Relaxed structures from a DFT study of the reaction Ga(CH3)2* + H* → GaCH3* + CH4(g) (elimination from an adsorbed fragment; the group's CH3 leaves with the other site's H) at two bonded surface atoms (Ge-Ga(CH3)2 and Ge-H) on otherwise H-covered Si(110)

They can include metastable forms, forms that only their symmetry keeps from distorting, and reference structures, such as a clean host or a free molecule. Many lattices were held, and may come from another functional. Learned potentials proposed many of the starting structures, and made any amorphous part.

A slab (2 C, 1 Ga, 2 Ge, 29 H and 58 Si atoms), relaxed in r2SCAN+rVV10 with the first 24 atoms held:
92
Lattice="11.5311 0 0 0 10.8716 0 0 0 27.5" pbc="T T F"
H 0 0.499 6
H 3.844 0.499 6
H 7.687 0.499 6
H 1.922 3.578 6
H 5.766 3.578 6
H 9.609 3.578 6
H 0 5.934 6
H 3.844 5.934 6
H 7.687 5.934 6
H 1.922 9.014 6
H 5.766 9.014 6
H 9.609 9.014 6
Si 0 1.359 7.217
Si 3.844 1.359 7.217
Si 7.687 1.359 7.217
Si 1.922 2.718 7.217
Si 5.766 2.718 7.217
Si 9.609 2.718 7.217
Si 0 6.795 7.217
Si 3.844 6.795 7.217
Si 7.687 6.795 7.217
Si 1.922 8.154 7.217
Si 5.766 8.154 7.217
Si 9.609 8.154 7.217
Si 3.844 0.003 9.131
Si 7.687 0.001 9.127
Si 1.922 4.075 9.129
Si 5.766 4.072 9.138
Si 9.609 4.078 9.124
Si 0.001 5.432 9.126
Si 3.845 5.431 9.124
Si 7.686 5.432 9.126
Si 1.923 9.515 9.127
Si 5.765 9.517 9.125
Si 9.609 9.516 9.127
Si 0 10.87 9.127
Si 7.687 1.359 11.046
Si 11.528 1.357 11.044
Si 1.92 2.714 11.046
Si 9.608 2.716 11.036
Si 0.001 6.795 11.039
Si 3.845 6.795 11.034
Si 7.688 6.799 11.037
Si 1.922 8.151 11.04
Si 5.766 8.154 11.039
Si 9.612 8.151 11.041
Si 3.845 1.36 11.053
Si 5.766 2.72 11.07
Si 9.609 4.077 12.949
Si 3.843 5.437 12.95
Si 1.919 4.082 12.958
Si 5.768 4.089 12.99
Si 7.688 5.438 12.952
Si 11.528 5.437 12.955
Si 1.921 9.513 12.956
Si 5.769 9.516 12.954
Si 9.609 9.502 12.964
Si -0.001 10.866 12.96
Si 3.845 10.866 12.966
Si 7.695 10.867 12.959
Si 9.618 2.705 14.848
Si 3.83 6.816 14.843
Si 0 1.367 14.862
Ge 3.846 1.38 14.915
Si 7.707 1.36 14.861
Si 1.894 2.732 14.875
Si 7.671 6.802 14.861
Si 11.525 6.797 14.87
Si 1.907 8.15 14.865
Si 5.755 8.15 14.859
Si 9.603 8.135 14.88
Ge 5.821 2.802 15.01
H 9.638 3.594 16.047
H 3.831 5.938 16.047
H 0 0.506 16.083
H 7.743 0.483 16.073
H 1.861 3.614 16.081
H 0.001 5.923 16.084
H 7.635 5.911 16.073
H 1.913 9.016 16.083
H 5.758 9.013 16.081
H 9.603 9.009 16.092
H 3.806 0.472 16.161
Ga 6.006 3.807 17.241
H 3.52 4.359 17.754
H 8.174 2.587 17.941
H 8.383 4.334 18.051
C 7.68 3.516 18.232
C 4.48 4.535 18.238
H 4.604 5.613 18.379
H 4.481 4.072 19.23
H 7.461 3.486 19.303

A slab (2 C, 1 Ga, 2 Ge, 29 H and 58 Si atoms), relaxed in r2SCAN+rVV10 with the first 24 atoms held:
92
Lattice="11.5311 0 0 0 10.8716 0 0 0 27.5" pbc="T T F"
H 0 0.499 6
H 3.844 0.499 6
H 7.687 0.499 6
H 1.922 3.578 6
H 5.766 3.578 6
H 9.609 3.578 6
H 0 5.934 6
H 3.844 5.934 6
H 7.687 5.934 6
H 1.922 9.014 6
H 5.766 9.014 6
H 9.609 9.014 6
Si 0 1.359 7.217
Si 3.844 1.359 7.217
Si 7.687 1.359 7.217
Si 1.922 2.718 7.217
Si 5.766 2.718 7.217
Si 9.609 2.718 7.217
Si 0 6.795 7.217
Si 3.844 6.795 7.217
Si 7.687 6.795 7.217
Si 1.922 8.154 7.217
Si 5.766 8.154 7.217
Si 9.609 8.154 7.217
Si 0.001 0 9.127
Si 3.845 0.002 9.129
Si 7.686 0.002 9.129
Si 1.922 4.076 9.129
Si 5.765 4.074 9.137
Si 9.608 4.075 9.128
Si -0.001 5.431 9.126
Si 3.844 5.432 9.125
Si 7.687 5.432 9.124
Si 1.922 9.516 9.127
Si 5.765 9.515 9.127
Si 9.609 9.518 9.125
Si 0 1.362 11.042
Si 3.848 1.36 11.05
Si 7.683 1.36 11.05
Si 1.924 2.716 11.048
Si 9.607 2.716 11.046
Si 3.841 6.796 11.036
Si 7.692 6.798 11.034
Si 11.527 6.791 11.039
Si 1.916 8.149 11.038
Si 5.767 8.148 11.04
Si 9.612 8.155 11.037
Si 5.766 2.725 11.07
Si 3.846 10.847 12.948
Si 0.001 0.006 12.959
Si 1.919 4.08 12.964
Si 5.768 4.1 12.988
Si 9.607 4.075 12.964
Si 3.84 5.441 12.952
Si 7.692 5.444 12.951
Si 11.528 5.436 12.96
Si 1.916 9.511 12.952
Si 5.768 9.495 12.964
Si 9.613 9.518 12.952
Si 7.685 10.864 12.962
Ge 3.843 1.353 14.891
Si 7.689 1.352 14.87
Si 11.525 1.371 14.871
Si 1.9 2.72 14.876
Si 9.6 2.698 14.868
Si 3.826 6.804 14.856
Si 7.706 6.808 14.858
Si 11.529 6.807 14.866
Si 5.765 8.125 14.879
Si 1.915 8.153 14.863
Si 9.617 8.158 14.861
Ge 5.798 2.802 14.995
H 3.808 0.447 16.139
H 7.716 0.478 16.084
H 11.53 0.497 16.084
H 1.901 3.594 16.092
H 9.59 3.568 16.087
H 3.781 5.911 16.054
H 7.753 5.919 16.059
H 11.525 5.939 16.084
H 1.918 9.023 16.078
H 5.763 9.001 16.092
H 9.618 9.029 16.076
Ga 5.786 3.563 17.312
H 5.725 6.169 17.412
H 5.687 1.058 18.008
C 5.77 5.345 18.121
C 5.856 2.008 18.516
H 6.68 5.449 18.722
H 4.918 5.414 18.804
H 6.848 1.978 18.981
H 5.123 2.122 19.32

A slab (2 C, 1 Ga, 2 Ge, 29 H and 58 Si atoms), relaxed in r2SCAN+rVV10 with the first 24 atoms held:
92
Lattice="11.5311 0 0 0 10.8716 0 0 0 27.5" pbc="T T F"
H 0 0.499 6
H 3.844 0.499 6
H 7.687 0.499 6
H 1.922 3.578 6
H 5.766 3.578 6
H 9.609 3.578 6
H 0 5.934 6
H 3.844 5.934 6
H 7.687 5.934 6
H 1.922 9.014 6
H 5.766 9.014 6
H 9.609 9.014 6
Si 0 1.359 7.217
Si 3.844 1.359 7.217
Si 7.687 1.359 7.217
Si 1.922 2.718 7.217
Si 5.766 2.718 7.217
Si 9.609 2.718 7.217
Si 0 6.795 7.217
Si 3.844 6.795 7.217
Si 7.687 6.795 7.217
Si 1.922 8.154 7.217
Si 5.766 8.154 7.217
Si 9.609 8.154 7.217
Si 0.001 0 9.129
Si 3.843 0.004 9.14
Si 1.92 4.074 9.13
Si 5.766 4.081 9.114
Si 9.611 4.074 9.131
Si 0 5.435 9.13
Si 3.841 5.434 9.121
Si 7.69 5.436 9.129
Si 1.922 9.518 9.127
Si 5.764 9.519 9.126
Si 9.612 9.515 9.128
Si 7.69 10.869 9.129
Si 1.926 2.708 11.042
Si 5.762 2.702 11.009
Si 9.616 2.705 11.045
Si -0.001 6.796 11.048
Si 3.839 6.819 11.017
Si 7.689 6.809 11.039
Si 1.913 8.165 11.048
Si 9.612 8.163 11.05
Si 0.008 1.345 11.056
Si 3.84 1.34 11.081
Si 7.69 1.355 11.05
Si 5.767 8.17 11.051
Si 5.762 4.106 12.875
Si 3.829 5.425 12.896
Si 7.696 5.433 12.943
Si 7.682 0.01 12.987
Si 1.923 4.048 12.967
Si 9.614 4.073 12.955
Si 0.011 5.421 12.955
Si 1.947 9.507 12.982
Si 5.741 9.54 12.969
Si 9.61 9.519 12.976
Si 0.012 10.864 12.99
Si 3.832 0.046 13.058
Ge 5.656 2.619 14.719
Si 3.874 6.781 14.8
Si 0.019 1.393 14.882
Si 7.705 1.402 14.898
Si 1.992 2.663 14.862
Si 9.627 2.729 14.879
Si 0.002 6.775 14.871
Si 7.692 6.79 14.856
Si 1.929 8.105 14.888
Si 5.781 8.141 14.857
Si 9.618 8.129 14.873
Ge 3.775 1.06 15.286
H 1.91 3.609 16.035
H 3.959 5.815 15.99
H 0.001 0.523 16.1
H 7.652 0.536 16.114
H 9.626 3.614 16.085
H 7.667 5.916 16.077
H 11.524 5.904 16.087
H 1.963 8.941 16.126
H 5.748 8.964 16.104
H 9.608 8.984 16.1
Ga 4.913 3.875 16.602
H 7.428 3.52 17.974
H 6.576 1.95 18.129
H 3.081 4.582 18.207
C 4.087 4.181 18.344
C 7.275 2.641 18.605
H 8.233 2.136 18.728
H 4.038 3.232 18.882
H 4.689 4.893 18.915
H 6.888 2.947 19.576

A slab (1 C, 1 Ga, 2 Ge, 25 H and 58 Si atoms), relaxed in r2SCAN+rVV10 with the first 24 atoms held:
87
Lattice="11.5311 0 0 0 10.8716 0 0 0 27.5" pbc="T T F"
H 0 0.499 6
H 3.844 0.499 6
H 7.687 0.499 6
H 1.922 3.578 6
H 5.766 3.578 6
H 9.609 3.578 6
H 0 5.934 6
H 3.844 5.934 6
H 7.687 5.934 6
H 1.922 9.014 6
H 5.766 9.014 6
H 9.609 9.014 6
Si 0 1.359 7.217
Si 3.844 1.359 7.217
Si 7.687 1.359 7.217
Si 1.922 2.718 7.217
Si 5.766 2.718 7.217
Si 9.609 2.718 7.217
Si 0 6.795 7.217
Si 3.844 6.795 7.217
Si 7.687 6.795 7.217
Si 1.922 8.154 7.217
Si 5.766 8.154 7.217
Si 9.609 8.154 7.217
Si 0 -0.001 9.127
Si 3.842 0.003 9.138
Si 1.92 4.074 9.129
Si 5.767 4.08 9.114
Si 9.611 4.072 9.132
Si -0.001 5.434 9.129
Si 3.842 5.433 9.119
Si 7.691 5.435 9.128
Si 1.921 9.517 9.127
Si 5.764 9.518 9.126
Si 9.611 9.515 9.126
Si 7.689 10.869 9.13
Si 1.927 2.706 11.04
Si 5.762 2.7 11.008
Si 9.616 2.701 11.046
Si 3.839 6.82 11.014
Si 7.69 6.81 11.038
Si 11.529 6.796 11.046
Si 1.913 8.162 11.046
Si 9.612 8.164 11.049
Si 0.009 1.342 11.055
Si 3.84 1.337 11.079
Si 7.689 1.352 11.054
Si 5.767 8.17 11.051
Si 5.765 4.105 12.873
Si 3.831 5.422 12.89
Si 7.698 5.434 12.941
Si 7.68 0.008 12.994
Si 1.924 4.048 12.962
Si 9.615 4.071 12.954
Si 0.011 5.419 12.952
Si 1.949 9.501 12.981
Si 5.739 9.537 12.972
Si 9.611 9.521 12.976
Si 0.015 10.862 12.99
Si 3.831 0.043 13.056
Ge 5.659 2.622 14.719
Si 3.876 6.774 14.796
Si 0.024 1.394 14.88
Si 7.706 1.401 14.906
Si 1.996 2.666 14.859
Si 9.629 2.727 14.878
Si 0 6.771 14.868
Si 7.696 6.79 14.854
Si 1.93 8.098 14.889
Si 5.782 8.135 14.859
Si 9.62 8.13 14.871
Ge 3.778 1.061 15.282
H 1.922 3.616 16.03
H 3.97 5.791 15.981
H 0.008 0.523 16.097
H 7.654 0.548 16.132
H 9.63 3.613 16.084
H 7.676 5.918 16.075
H 11.513 5.9 16.083
H 1.966 8.938 16.123
H 5.747 8.957 16.107
H 9.61 8.984 16.098
Ga 4.889 3.891 16.577
H 3.099 4.507 18.267
C 4.127 4.153 18.354
H 4.145 3.199 18.888
H 4.721 4.889 18.901

A slab (1 C, 1 Ga, 2 Ge, 25 H and 58 Si atoms), relaxed in r2SCAN+rVV10 with the first 24 atoms held:
87
Lattice="11.5311 0 0 0 10.8716 0 0 0 27.5" pbc="T T F"
H 0 0.499 6
H 3.844 0.499 6
H 7.687 0.499 6
H 1.922 3.578 6
H 5.766 3.578 6
H 9.609 3.578 6
H 0 5.934 6
H 3.844 5.934 6
H 7.687 5.934 6
H 1.922 9.014 6
H 5.766 9.014 6
H 9.609 9.014 6
Si 0 1.359 7.217
Si 3.844 1.359 7.217
Si 7.687 1.359 7.217
Si 1.922 2.718 7.217
Si 5.766 2.718 7.217
Si 9.609 2.718 7.217
Si 0 6.795 7.217
Si 3.844 6.795 7.217
Si 7.687 6.795 7.217
Si 1.922 8.154 7.217
Si 5.766 8.154 7.217
Si 9.609 8.154 7.217
Si 0.001 -0.001 9.128
Si 3.84 0.004 9.137
Si 1.918 4.071 9.134
Si 5.764 4.077 9.119
Si 9.614 4.074 9.132
Si 0.002 5.439 9.133
Si 3.84 5.432 9.121
Si 7.689 5.431 9.121
Si 1.922 9.517 9.128
Si 5.762 9.52 9.123
Si 9.613 9.516 9.127
Si 7.69 10.867 9.128
Si 1.922 2.701 11.048
Si 5.753 2.687 11.008
Si 9.617 2.698 11.042
Si 3.838 6.819 11.016
Si 7.689 6.82 11.015
Si 5.763 8.175 11.049
Si 0.005 1.332 11.063
Si 3.832 1.33 11.082
Si 7.689 1.35 11.051
Si 0.006 6.807 11.05
Si 1.922 8.176 11.058
Si 9.613 8.166 11.052
Si 5.759 4.084 12.876
Si 9.62 4.073 12.944
Si 0.017 5.419 12.947
Si 3.832 5.415 12.886
Si 7.689 5.412 12.883
Si 7.676 0.015 12.996
Si 1.924 4.039 12.977
Si 1.962 9.519 12.999
Si 9.595 9.507 12.993
Si 5.731 9.559 12.961
Si 0.007 10.851 13.004
Si 3.838 0.087 13.091
Ge 5.664 2.707 14.823
Si 3.873 6.77 14.79
Si 7.658 6.775 14.776
Si 5.764 8.148 14.834
Si 0.027 1.396 14.88
Si 7.697 1.428 14.891
Si 1.994 2.673 14.888
Si 9.633 2.729 14.865
Si 0.005 6.755 14.874
Si 1.927 8.1 14.897
Si 9.609 8.092 14.89
Ge 3.798 1.113 15.333
H 4.014 5.808 15.977
H 7.525 5.809 15.965
H 11.516 0.529 16.099
H 7.666 0.573 16.117
H 1.872 3.616 16.052
H 9.623 3.622 16.069
H 11.528 5.881 16.087
H 1.966 8.926 16.14
H 5.779 8.932 16.106
H 9.555 8.928 16.128
Ga 5.805 4.476 16.472
H 5.788 6.429 18.105
C 5.787 5.344 18.221
H 4.89 5.037 18.765
H 6.674 5.039 18.782

A slab (1 C, 1 Ga, 2 Ge, 25 H and 58 Si atoms), relaxed in r2SCAN+rVV10 with the first 24 atoms held:
87
Lattice="11.5311 0 0 0 10.8716 0 0 0 27.5" pbc="T T F"
H 0 0.499 6
H 3.844 0.499 6
H 7.687 0.499 6
H 1.922 3.578 6
H 5.766 3.578 6
H 9.609 3.578 6
H 0 5.934 6
H 3.844 5.934 6
H 7.687 5.934 6
H 1.922 9.014 6
H 5.766 9.014 6
H 9.609 9.014 6
Si 0 1.359 7.217
Si 3.844 1.359 7.217
Si 7.687 1.359 7.217
Si 1.922 2.718 7.217
Si 5.766 2.718 7.217
Si 9.609 2.718 7.217
Si 0 6.795 7.217
Si 3.844 6.795 7.217
Si 7.687 6.795 7.217
Si 1.922 8.154 7.217
Si 5.766 8.154 7.217
Si 9.609 8.154 7.217
Si 0.002 -0.001 9.128
Si 3.84 0.004 9.137
Si 1.918 4.071 9.134
Si 5.764 4.078 9.118
Si 9.615 4.074 9.132
Si 0.002 5.439 9.132
Si 3.84 5.432 9.12
Si 7.689 5.431 9.121
Si 1.922 9.517 9.127
Si 5.762 9.52 9.123
Si 9.614 9.516 9.127
Si 7.69 10.868 9.128
Si 7.69 1.351 11.05
Si 1.922 2.702 11.048
Si 5.754 2.688 11.008
Si 9.618 2.699 11.042
Si 3.838 6.819 11.015
Si 7.689 6.819 11.016
Si 5.763 8.175 11.049
Si 0.005 1.333 11.063
Si 3.833 1.331 11.081
Si 0.006 6.806 11.051
Si 1.922 8.176 11.058
Si 9.614 8.166 11.052
Si 5.759 4.086 12.876
Si 9.62 4.074 12.945
Si 0.017 5.419 12.948
Si 3.832 5.416 12.886
Si 7.689 5.414 12.886
Si 7.677 0.015 12.994
Si 1.924 4.039 12.977
Si 1.961 9.519 12.998
Si 9.596 9.508 12.992
Si 5.732 9.559 12.959
Si 0.007 10.852 13.004
Si 3.839 0.085 13.088
Ge 5.663 2.701 14.816
Si 3.874 6.772 14.789
Si 7.659 6.778 14.78
Si 5.765 8.15 14.835
Si 0.027 1.396 14.88
Si 7.698 1.426 14.889
Si 1.993 2.672 14.887
Si 9.632 2.729 14.866
Si 0.005 6.756 14.875
Si 1.927 8.1 14.897
Si 9.61 8.095 14.89
Ge 3.795 1.109 15.33
H 4.017 5.807 15.973
H 7.527 5.819 15.972
H 11.516 0.528 16.099
H 7.665 0.57 16.115
H 1.874 3.614 16.053
H 9.621 3.62 16.071
H 11.529 5.883 16.088
H 1.966 8.927 16.14
H 5.777 8.935 16.106
H 9.559 8.933 16.126
Ga 5.782 4.459 16.474
H 5.725 6.393 18.134
C 5.752 5.306 18.234
H 4.866 4.968 18.776
H 6.649 5.016 18.786

A slab (1 C, 1 Ga, 2 Ge, 25 H and 58 Si atoms), relaxed in r2SCAN+rVV10 with the first 24 atoms held:
87
Lattice="11.5311 0 0 0 10.8716 0 0 0 27.5" pbc="T T F"
H 0 0.499 6
H 3.844 0.499 6
H 7.687 0.499 6
H 1.922 3.578 6
H 5.766 3.578 6
H 9.609 3.578 6
H 0 5.934 6
H 3.844 5.934 6
H 7.687 5.934 6
H 1.922 9.014 6
H 5.766 9.014 6
H 9.609 9.014 6
Si 0 1.359 7.217
Si 3.844 1.359 7.217
Si 7.687 1.359 7.217
Si 1.922 2.718 7.217
Si 5.766 2.718 7.217
Si 9.609 2.718 7.217
Si 0 6.795 7.217
Si 3.844 6.795 7.217
Si 7.687 6.795 7.217
Si 1.922 8.154 7.217
Si 5.766 8.154 7.217
Si 9.609 8.154 7.217
Si 0.001 0.001 9.128
Si 3.844 0.005 9.14
Si 7.687 0.001 9.132
Si 1.924 4.075 9.126
Si 5.766 4.078 9.121
Si 9.608 4.072 9.129
Si 3.844 5.434 9.125
Si 7.69 5.434 9.128
Si 11.529 5.426 9.124
Si 1.922 9.517 9.125
Si 5.765 9.517 9.127
Si 9.611 9.517 9.125
Si 0.005 1.354 11.05
Si 1.926 2.714 11.04
Si 5.765 2.72 11.037
Si 9.612 2.71 11.047
Si 3.841 6.81 11.03
Si 7.695 6.806 11.038
Si 11.528 6.782 11.039
Si 1.909 8.146 11.03
Si 5.769 8.159 11.045
Si 9.619 8.156 11.039
Si 3.844 1.352 11.076
Si 7.687 1.358 11.056
Si 5.764 4.141 12.907
Si 3.828 5.455 12.944
Si 1.93 4.068 12.955
Si 9.612 4.071 12.963
Si 0.005 5.425 12.96
Si 7.706 5.451 12.956
Si 1.92 9.49 12.95
Si 5.76 9.51 12.97
Si 9.622 9.508 12.963
Si 3.829 10.85 12.993
Si 0.012 10.87 12.974
Si 7.695 10.858 12.973
Ge 5.723 2.606 14.7
Si 1.996 2.672 14.832
Si 7.726 1.349 14.888
Si 0.033 1.385 14.877
Si 9.629 2.711 14.879
Si 0.002 6.788 14.87
Si 3.843 6.803 14.865
Si 7.693 6.801 14.873
Si 1.916 8.136 14.872
Si 5.77 8.138 14.876
Si 9.618 8.138 14.871
Ge 3.775 1.033 15.149
H 1.965 3.6 16.022
H 0.037 0.519 16.097
H 7.675 0.5 16.116
H 9.62 3.586 16.092
H 0 5.915 16.084
H 3.844 5.908 16.072
H 7.694 5.917 16.08
H 1.912 9.009 16.085
H 5.77 9.002 16.096
H 9.623 9.012 16.085
Ga 4.606 2.972 16.725
H 2.766 2.592 18.415
C 3.725 3.109 18.455
H 3.576 4.16 18.708
H 4.365 2.642 19.206
